First-principles data

Q: What does PBEsol give for PbBaBO3Br [P3] (+1.2% (0001) biaxial strain)?
A: The min. optical phonon freq. at Γ (imag. as negative) is 54.08 cm-1, the average high-frequency dielectric constant is 3.446, the long-wavelength index of refraction (isotropic average) is 1.856 and the birefringence Δn (ne − no) is -0.034.